{"compound": "InAl3As2Sb2", "space_group": "R3m", "system": "(11-20) surface, 8.5 Å film", "method": "r2SCAN", "electron affinity (EA) [eV]": 4.00}
{"compound": "mercury(II) iodide", "system": "two-dimensional structure", "method": "HSE06", "electron affinity (EA) [eV]": 4.18}
{"compound": "monoclinic Ag₂PdO₂(110) surface", "space_group": "C2/m, monoclinic", "system": "5.6 Å film", "method": "r2SCAN", "electron affinity (EA) [eV]": 5.33}
{"compound": "hexagonal LiSrP(112̄0) surface", "space_group": "P6̄m2, hexagonal", "system": "10.6 Å film", "method": "r2SCAN", "electron affinity (EA) [eV]": 2.41}
{"compound": "rhombohedral Ti₂Fe₃Sb₂(112̄0) surface", "space_group": "R3m, rhombohedral", "system": "8.3 Å film", "method": "r2SCAN+rVV10", "electron affinity (EA) [eV]": 4.12}
{"compound": "rhombohedral CaTlSCl", "space_group": "R3m, rhombohedral", "system": "two-dimensional structure, 1 layer", "method": "TASK", "remark": "doubtful", "electron affinity (EA) [eV]": 3.12}
{"compound": "ZrS2", "system": "Se substituting for S in a sheet, 3.12% Se", "method": "r2SCAN", "electron affinity (EA) [eV]": 5.24}
{"compound": "tetragonal Sr₂ZnO₂I₂", "space_group": "I4/mmm, tetragonal", "system": "two-dimensional structure, 1 layer", "method": "PBEsol", "electron affinity (EA) [eV]": 3.64}
{"compound": "orthorhombic GdLuO₃(001) surface", "space_group": "Pnma, orthorhombic", "system": "11.2 Å film", "method": "PBEsol", "electron affinity (EA) [eV]": 2.44}
{"compound": "tetragonal FrLiPo(100) surface", "space_group": "P4/nmm, tetragonal", "system": "7.7 Å film", "method": "r2SCAN", "electron affinity (EA) [eV]": 2.22}
{"compound": "trigonal Mg₂PbS₃(112̄0) surface", "space_group": "P3̄m1, trigonal", "system": "7.6 Å film", "method": "r2SCAN", "electron affinity (EA) [eV]": 3.10}
{"compound": "hexagonal RbZnP(112̄0) surface", "space_group": "P6̄m2, hexagonal", "system": "10.1 Å film", "method": "SG4", "electron affinity (EA) [eV]": 2.05}
{"compound": "SrTcO3", "space_group": "C2/m", "system": "(100) surface, 12.2 Å film", "method": "LDA", "electron affinity (EA) [eV]": 3.34}
{"compound": "orthorhombic CaAg₂GeS₄(100) surface", "space_group": "I222, orthorhombic", "system": "16.9 Å film", "method": "PBEsol+D3(BJ)", "electron affinity (EA) [eV]": 4.71}
{"compound": "trigonal Cs₂Y₂S₃Te(112̄0) surface", "space_group": "P3m1, trigonal", "system": "8.3 Å film", "method": "r2SCAN", "electron affinity (EA) [eV]": 1.73}
{"compound": "monoclinic WSSe", "space_group": "Pm, monoclinic", "system": "two-dimensional structure, 4 layers", "method": "LDA", "remark": "doubtful", "electron affinity (EA) [eV]": 4.38}